Relaxed structures from a DFT study of the gas-phase insertion Ta(CH3)3Cl2 + SiF2 → Ta(SiClF2)(CH3)3Cl

They can include metastable forms and fragments. Learned potentials proposed many of the starting structures.

A free molecule (3 C, 2 Cl, 2 F, 9 H, 1 Si and 1 Ta atoms, singlet), relaxed in ωB97X-D3(BJ):
18
pbc="F F F"
Ta -0.142 0.755 -0.314
C -0.568 -0.485 -1.993
H 0.099 -0.243 -2.838
H -1.613 -0.354 -2.321
H -0.415 -1.541 -1.713
C 1.976 0.397 -0.488
H 2.147 0.689 -1.545
H 2.425 -0.592 -0.322
H 2.517 1.121 0.147
C -1.946 0.143 0.693
H -2.109 -0.885 1.044
H -2.129 0.821 1.546
H -2.703 0.375 -0.085
Cl -0.353 3.022 -0.515
F 2.049 -0.15 2.437
Si 0.581 -0.397 1.849
F -0.337 -0.296 3.157
Cl 0.522 -2.38 1.26

The reactants' complex (3 C, 2 Cl, 2 F, 9 H, 1 Si and 1 Ta atoms, singlet), relaxed in ωB97X-D3(BJ):
18
pbc="F F F"
Ta 0.441 0.069 0.311
C 2.41 0.707 -0.21
H 2.384 1.784 -0.454
H 2.731 0.167 -1.118
H 3.147 0.538 0.588
C -0.826 1.551 1.196
H -1.453 2.088 0.47
H -1.472 1.116 1.974
H -0.142 2.276 1.677
C -0.017 -1.962 -0.152
H -0.512 -2.087 -1.125
H 0.96 -2.482 -0.172
H -0.641 -2.425 0.628
Cl -0.191 0.786 -1.878
Cl 1.117 -0.567 2.421
F -2.466 -0.434 -0.112
Si -2.88 0.112 -1.602
F -2.592 -1.237 -2.441
